First-principles data

When MgHg3Ge2Se8 (space group C2) (+1.6% biaxial strain in the (001) plane, other dimensions held) is calculated with AM05, the computed direct band gap is 0.437 eV. When cubic Ni2MnGe (space group Fm-3m) (in the unit cell of Ni2MnSn) is calculated with PBE (remark: without LO-TO splitting), the maximum zone-center phonon frequency (no LO-TO splitting) is 179 cm^-1.